When AlCl3 adsorbed on TiN(111), with a full layer of F in the places of the next N (coverage 1.08 per nm², intact) is calculated with r²SCAN+rVV10 (remark: not checked against measurements; an idealized termination; counts from the monomer, though the vapour can be largely dimers; at best metastable, as a reacted form is lower in r2SCAN+rVV10), the E_ad (negative values indicate attraction to the surface) is -0.79 eV. When iPr-dad adsorbed on Si-terminated CoSi2(111) (iPr-dad: 1,4-diisopropyl-1,4-diazabutadiene) is calculated with RPBE//rev-vdW-DF2 (remark: the same calculation in rev-vdW-DF2 missed its lab check), the adsorption energy, with more negative values meaning stronger binding is -0.26 eV and the ΔE_form with CH4, NH3 and H2 gases as the energy reference is 9.34 eV. When N2O adsorbed on Si(111), with one H on each top Si atom (coverage 0.87 per nm², intact) is calculated with ωB97M-V//r²SCAN+rVV10 (remark: not checked against measurements; at best metastable, as a reacted form is lower in r2SCAN+rVV10), the E_ad (negative values indicate attraction to the surface) is -0.16 eV. We ran rev-vdW-DF2 on Ga(tBu)3 adsorbed on bare Cu(111) (coverage 0.67 per nm², intact) (remark: the same calculation in r2SCAN+rVV10 missed its lab check) and found that its E_ad (negative values indicate attraction to the surface) is -0.84 eV. When HCl* on Al-terminated θ-CuAl2(001) with 9.6 Cl* per nm² already present (1.46 nm² cell) is calculated with RPBE//rev-vdW-DF2 (remark: the same calculation in rev-vdW-DF2 missed its lab check on clean surfaces; the surface itself rearranges; the layer has a lower arrangement that the search missed; may include a further rebuilding of the surface), the adsorption energy, with more negative values meaning stronger binding is 0.07 eV. When SiPh(OMe)3 adsorbed on bare α-MoO3(010) (coverage 0.77 per nm², intact) is calculated with ωB97M-V//r²SCAN+rVV10 (remark: not checked against measurements), the E_ad (negative values indicate attraction to the surface) is -0.60 eV. When HBr adsorbed on hydroxylated α-Al2O3(0001), with 15.3 bridging OH per nm² (coverage 0.73 per nm², intact) is calculated with r²SCAN+rVV10 (remark: not checked against measurements; at best metastable, as a reacted form is lower in r2SCAN+rVV10), the E_ad (negative values indicate attraction to the surface) is -0.39 eV. When Hf(NMe2)4 adsorbed on bare In0.5Ga0.5As(110) (coverage 0.51 per nm², intact) is calculated with RPBE-D3//r²SCAN+rVV10 (remark: the same calculation in r2SCAN+rVV10 missed its lab check; the alloy is an ordered stand-in), the E_ad (negative values indicate attraction to the surface) is -1.38 eV. When pyridine adsorbed on fluorinated monoclinic ZrO2(-111), with 18.0 F per nm² (coverage 0.75 per nm², intact) is calculated with rev-vdW-DF2//r²SCAN+rVV10 (remark: not checked against measurements; the surface is metastable, as it has a lower form; a bond of the surface opens), the E_ad (negative values indicate attraction to the surface) is -1.20 eV. When SiHF3 adsorbed on C54-TiSi2(111) with Si termination is calculated with r²SCAN+rVV10//rev-vdW-DF2 (remark: the same calculation in rev-vdW-DF2 missed its lab check; a pose with a barely broken bond is lower; some starts fell apart, so it may be short-lived), the adsorption energy, with more negative values meaning stronger binding is -0.21 eV and the ΔE_form with HF, SiH4 and H2 gases as the energy reference is -4.36 eV. We ran optB88-vdW//rev-vdW-DF2 on atomic Cl adsorbed on Mo(321) (remark: the same calculation in rev-vdW-DF2 missed its lab check) and found that its adsorption energy, with more negative values meaning stronger binding is -4.68 eV and its energy of formation from HCl(g) and H2(g) is -2.47 eV. We ran ωB97M-V//r²SCAN+rVV10 on RuCp2 adsorbed on amorphous SiO2 with 4.1 OH per nm² (coverage 0.69 per nm², intact) (remark: the same calculation in r2SCAN+rVV10 missed its lab check; one small patch, and a learned potential made the glass; the surface is metastable, as it has a lower form) and found that its E_ad (negative values indicate attraction to the surface) is -1.04 eV.